Calculated properties

At the ωB97M-V/SMD//B3LYP-D4 with no outer waters and a literature proton hydration energy level, [Ru(CH<sub>3</sub>N<sub>5</sub>)(OH)(H<sub>2</sub>O)<sub>4</sub>]²⁺(aq) ⇌ [Ru(CH<sub>3</sub>N<sub>5</sub>)(OH)<sub>2</sub>(H<sub>2</sub>O)<sub>3</sub>]⁺(aq) + H⁺(aq) (ligand, in any protonation state: 5-aminotetrazolate) (remark: this method missed its lab check; the method's mean absolute error on like measurements is 4.1 log units) shows a pKa (25 °C) of -1.5 and a standard molar Gibbs energy of reaction at 25 °C of -8.5 kJ/mol. According to LC-ωPBE-D3(BJ)/SMD//B3LYP-D4 with no outer waters and a literature proton hydration energy, the aqueous equilibrium [BaCl(H2O)7]⁺ + H2O ⇌ [BaCl(OH)(H2O)7] + H⁺ (remark: the same calculation in ωB97M-V/SMD missed its lab check; the method's mean absolute error on like measurements is 4.1 log units) has a pKa (25 °C) of 19.3. According to ωB97M-V/SMD//B3LYP-D4 with 12 explicit outer waters, the aqueous equilibrium [NbO(OH)2(H2O)3]⁺ ⇌ [NbO(OH)3(H2O)2] + H⁺ (remark: this method missed its lab check; the method's mean absolute error on like measurements is 1.6 log units) has a pKa (25 °C) of 3.7 and a standard molar Gibbs energy of reaction at 25 °C of 21.3 kJ/mol. According to ωB97M-V/C-PCM//B3LYP-D4 with no outer waters and a literature proton hydration energy, the reaction [Si(C<sub>2</sub>H<sub>4</sub>NO<sub>2</sub>)(OH)<sub>4</sub>]⁻ + H<sub>2</sub>O ⇌ [Si(C<sub>2</sub>H<sub>4</sub>NO<sub>2</sub>)(OH)<sub>5</sub>]²⁻ + H⁺ in aqueous solution (ligand, in any protonation state: glycinate) (remark: the same calculation in ωB97M-V/SMD missed its lab check) has a pKa (25 °C) of 25.7. According to ωB97M-V/SMD//B3LYP-D4 with 12 explicit outer waters plus a DLPNO-CCSD(T) correction found without them, the aqueous equilibrium [Si(C6H5O2)(OH)3] ⇌ [Si(C6H4O2)(OH)3]⁻ + H⁺ (ligand, in any protonation state: catecholate) (remark: the same calculation in ωB97M-V/SMD missed its lab check; the method's mean absolute error on like measurements is 1.9 log units) has a pKa (25 °C) of 4.5. At the r²SCAN-D4/SMD//B3LYP-D4 with 12 explicit outer waters level, the dissociation H<sub>2</sub>CO<sub>3</sub> ⇌ HCO<sub>3</sub>⁻ + H⁺ in water (ligand, in any protonation state: carbonate) (remark: the method's mean absolute error on like measurements is 2.0 log units) shows a pKa (25 °C) of 2.9. At the PBE0-D3(BJ)/SMD//B3LYP-D4 with no outer waters and a literature proton hydration energy level, the aqueous equilibrium C4H4O5²⁻ ⇌ C4H3O5³⁻ + H⁺ (ligand, in any protonation state: L-malate) (remark: the same calculation in ωB97M-V/SMD missed its lab check; the method's mean absolute error on like measurements is 3.8 log units) shows a pKa (25 °C) of 30.0. According to PBE0-D3(BJ)/SMD//B3LYP-D4 with 12 explicit outer waters, the protolytic equilibrium [Al(C<sub>2</sub>H<sub>5</sub>O<sub>7</sub>P<sub>2</sub>)(H<sub>2</sub>O)<sub>4</sub>] ⇌ [Al(C<sub>2</sub>H<sub>4</sub>O<sub>7</sub>P<sub>2</sub>)(H<sub>2</sub>O)<sub>4</sub>]⁻ + H⁺ in aqueous medium (ligand, in any protonation state: 1-hydroxyethane-1,1-diphosphonate) (remark: the same calculation in ωB97M-V/SMD missed its lab check; the method's mean absolute error on like measurements is 2.2 log units) has a pKa (25 °C) of 3.7.